Computed values

beta-trigermanium tetranitride, (0001) surface plane, slab thickness = 7.7 Å by HSE06@PBE => calculated E_gap 1.95 eV
Ba2Te3 [No. 109], (110) surface plane, slab thickness = 7.0 Å by DFT (PBE) => calculated E_gap 0.74 eV